DFT results

With r2SCAN, we obtain for Hf3Rh/a-HfO2 (remark: a learned potential made the glass; this method failed a lab check: effective work function on HfO₂) an effective work function of 3.43 eV.
With r2SCAN, we obtain for Sn3Bi on amorphous HfO2 (remark: a learned potential made the glass; this method failed a lab check: effective work function on HfO₂) an effective work function of 4.11 eV.
With r2SCAN, we obtain for Co3Y/a-SiO2 (remark: a learned potential made the glass) an effective work function of 3.30 eV, a work function of the parted electrode of 2.81 eV and a unrelaxed work of separation of 2.28 J/m².
Calculations on Ni3Ru/a-Al2O3 with r2SCAN (remark: a learned potential made the glass; this method failed a lab check: effective work function on HfO₂) yield an effective work function of 4.50 eV.